Calculated properties

Within PBEsol with spin–orbit coupling + Landauer transport, P at the Σ5 (210)[001] symmetric tilt grain boundary in bcc W (substituting for W, 1.11 solute atoms per nm²) (remark: the same calculation in r2SCAN missed its lab check on pure metals' clean boundaries; the functionals differ widely on the added resistance; may not be converged) is found to have a specific resistance added to the clean boundary's of -0.010 fΩ m², a specific resistance of 1.58 fΩ m², a mean electron reflection probability of 55.6 % and a Landauer conductance per area of 0.3515 ×10¹⁵ S/m².